## a-In–Ga–Zn–O with cation ratio In:Ga:Zn = 3:1:2, O atom (bonded to 1 In and 2 Ga; 3.11 Å from the defect) at an O vacancy holding one H (charge +1; as H on metal; the missing O was bonded to 1 In, 1 Ga and 2 Zn; nearest metals Zn at 2.0 Å, Zn at 2.0 Å, In at 2.5 Å, Ga at 2.9 Å and Ga at 3.2 Å)
DFT (r2SCAN) results
remark: such values missed their lab check; a learned potential made the glass
C_Q (e²qQ/h) of ¹⁷O: 5.32 MHz
η (EFG): 0.65

## tetragonal TiAlN2 (I41/amd), V_Ti–H complex
PBEsol on rescaled r2SCAN geometries results
remark: not checked against measurements; the lone vacancy reconstructs, with one Al atom moved from its own site to a site of Ti
base-10 logarithm of the number of vacancies per host atom needed to bind half of the hydrogen atoms at 100 °C: -28.8
base-10 logarithm of the number of vacancies per host atom needed to bind half of the hydrogen atoms at 400 °C: -15.9
base-10 logarithm of the number of vacancies per host atom needed to bind half of the hydrogen atoms at 800 °C: -9.8

## bare Ru(0001) slab, surface Ru atom (bonded to 9 Ru, and to B and Cl of the adsorbate; 0.1 Å above the adsorbate-free surface's top heavy atom; one of 3 alike) beside intact adsorbed BCl3, surface coverage 0.99 nm⁻²
r2SCAN+rVV10 results
remark: at best metastable, as a reacted form is lower
shortest Ru–Ru bond length: 2.61 Å
d_max(Ru–Ru): 2.80 Å
distance from surface Ru to the bonded B atom of the adsorbate: 2.35 Å
distance from surface Ru to the bonded Cl atom of the adsorbate: 2.44 Å

## pair of neutral K and I atoms in vacuum, lowest-lying state found, measured from the free-atom dissociation limit
scalar-relativistic ωB97M-V results
remark: not checked against measurements
energy relative to the separated atoms at R = 1.2 Å: 90.66 eV
energy relative to the separated atoms at R = 1.3 Å: 63.00 eV
energy relative to the separated atoms at R = 1.4 Å: 44.06 eV
energy relative to the separated atoms at R = 1.5 Å: 31.37 eV
energy relative to the separated atoms at R = 1.6 Å: 22.51 eV
energy relative to the separated atoms at R = 1.8 Å: 10.96 eV

## gaseous MnH(CO)4⁻, doublet, anion of: tetracarbonylhydridomanganese
ωB97X-D3(BJ) results
ZPE correction: 1.087 eV

## the second transition state in the aqueous cleavage of the Ge-Si bond of Ge(OH)3-SiH3 (a cluster model of SiGe) by HF2⁻, 3 further explicit waters, etchant at 1 mol/L, associative path; at this point: Ge-Si breaks
ωB97M-V/SMD//B3LYP-D4 results
Ge(central)–Si(leaving) Wiberg index: 0.07
IAO charge on the central Ge atom: 1.81 e
IAO charge on the leaving Si: -0.27 e

## amorphous ternary oxide containing indium and gallium in a mole ratio of 1 to 1, O atom (neighbours Ga at 1.84 Å (which has 4 O), Ga at 1.85 Å (4 O), In at 2.39 Å (4 O); 3.16 Å from the defect) at an O vacancy holding one H (charge -1; as H on metal; the missing O was bonded to 3 In; nearest metals In at 1.6 Å, In at 2.1 Å, Ga at 3.1 Å, In at 3.5 Å and In at 3.6 Å)
r2SCAN ΔSCF results
remark: not checked against measurements; a learned potential made the glass; it may ionize in a larger cell; metals trap two of the electrons, and in HSE06 such forms are almost never as stable as charge +1; without the cell's charged background, about 0.2 eV higher per unit of positive charge
O 1s chemical shift in binding energy, referenced to the average of all O sites in the defect-free film: -0.14 eV

## clean TiN(100), N atom (bonded to N and O, and to Ti of the surface) of intact adsorbed N2O, surface coverage 0.86 nm⁻²
PBEsol ΔSCF on r2SCAN+rVV10 geometries results
remark: its lab check passed, but had no case like this; at best metastable, as a reacted form is lower
N 1s core-level binding energy (CLBE, Fermi-level reference, aligned to one measured peak): 401.21 eV
nitrogen 1s core-electron binding energy shift (ΔCEBE) from the same level in the substrate: 3.78 eV